DFT results

- InAl6Sb7 (R3m), neutral Al vacancy (site 6 of 6), 42-atom cell: PBEsol (remark: doubtful: the moment doesn't fit the electron count, so bands are partly filled on this k-mesh) total magnetic moment per cell 0.719 Bohr magnetons, largest atomic spin magnetic moment 0.090 Bohr magnetons
- MgRh$_2$In (Cmcm): SevenNet-0 (machine-learned potential) heat of formation -0.55 eV atom⁻¹